Simulation summary

## Sr$_2$RhAg [P4/mmm]
HISS results
bulk modulus B: 39 GPa

## LaGaOSe2 [Pbcm]
HSE06 results
bulk modulus B: 74 GPa

## Mg$_4$SnGe [P4/mmm]
PET-OMAD-S (machine-learned potential) results
bulk modulus B: 45 GPa

## La$_2$Au$_2$Zn$_4$InGa [C222]
SevenNet-0 (machine-learned potential) results
bulk modulus B: 78 GPa